zinc-blende SiC, B atom occupying a C lattice site, 3C polytype, charge +1, spin 1, about C3v symmetry, nucleus: C with 4 Si at 1.87 to 1.89 Å, 3.08 Å from the atom with the most spin, mean of 3 alike / DD-PBE0 on HSE06 geometries (remark: the ground state is unsure) / A_iso(¹³C): 1.10 MHz / ¹³C anisotropic hyperfine parameter b (A∥ = a + 2b): 1.65 MHz / N↑ − N↓ in the atom's Voronoi cell: 0.029 electrons
cubic diamond (C), monovacancy, charge -2, spin 1, about C3v symmetry, nucleus: C with 4 C at 1.54 to 1.55 Å, 2.45 Å from the atom with the most spin, mean of 6 alike / DFT-HSE06 / A_iso(¹³C): 15.1 MHz / ¹³C anisotropic hyperfine parameter b (A∥ = a + 2b): 1.88 MHz / N↑ − N↓ in the atom's Voronoi cell: 0.029 electrons / N_s↑ − N_s↓ in the atom's PAW sphere: 0.004 electrons / net p-electron spin within the atom's projector augmented-wave sphere: 0.018 electrons